Computed values

According to PBEsol+DMFT, Nb3PtO8 (space group Cm, monoclinic) has a largest lasting moment of a d shell in the paramagnet of 0.218 μB, a largest instantaneous moment of a d shell of 1.420 μB and a mass enhancement of the quasiparticles of 1.117.